First-principles data

Crystal, Space group, System, Functional, Remark, Result
Si, -, "tantalum in an interstitial position (Ta_i), charge +1, spin 1, about C3v symmetry, nucleus: Ta with 10 Si at 2.44 to 2.81 Å, part of the defect and with the most spin", PBEsol on HSE06 geometries, the ground state is unsure; sensitive to the k-mesh, local spin population from Voronoi analysis 0.360 electrons
4H-SiC, -, "silicon–carbon divacancy (V_Si–V_C), 4H polytype, charge -3, spin 1/2, on the hexagonal site of C and the quasi-cubic site of Si, about Cs symmetry, nucleus: Si with 4 C at 1.88 Å, 3.06 Å from the atom with the most spin, mean of 2 alike", DFT-HSE06, -, local spin population from Voronoi analysis 0.019 electrons; integrated s spin density inside the atomic PAW sphere 0.003 electrons; site-projected net spin of p character (PAW sphere) 0.005 electrons; Nd↑ − Nd↓ in the atom's PAW sphere 0.004 electrons
monoclinic HfO2, P21/c, "Au on Hf's site, charge 0, spin 1/2, about C1 symmetry, nucleus: Hf with 7 O at 2.04 to 2.25 Å, 3.49 Å from the atom with the most spin", PBEsol on HSE06 geometries, this charge is never the stable one, local spin population from Voronoi analysis -0.001 electrons
alpha-quartz SiO2, -, "phosphorus dopant on a silicon site complexed with a fluorine dopant on an oxygen site (P_Si–F_O), charge +1, spin 1/2, about C1 symmetry, nucleus: F with 1 Si at 1.59 Å, part of the defect, 2.87 Å from the atom with the most spin", r²SCAN on HSE06 geometries, this charge is never the stable one, local spin population from Voronoi analysis 0.002 electrons
beta-Si3N4, -, "missing nitrogen atom complexed with a silicon-on-nitrogen antisite defect (V_N–Si_N), charge +1, spin 1/2, on the N site with 3 Si at a mean 1.73 Å and the N site with 3 Si at a mean 1.74 Å, about C1 symmetry, nucleus: Si with 1 N at 1.94 Å and 3 Si at 2.17 to 2.22 Å, part of the defect, 3.6 Å from the atom with the most spin", PBEsol on HSE06 geometries, -, local spin population from Voronoi analysis 0.011 electrons